First-principles data

1. gaseous InMe(OAc), name: (acetato)(methyl)indium: ωB97X-D3(BJ) zero-point energy 2.353 eV
2. gaseous Co(C2Me2)(CO)(NO), name: (2-butyne)(carbonyl)(nitrosyl)cobalt: r2SCAN-D4//ωB97X-D3(BJ) (remark: not checked against measurements; not a one-electron transition, so may not be a spectrum's first strong band) anion vertical detachment energy 1.47 eV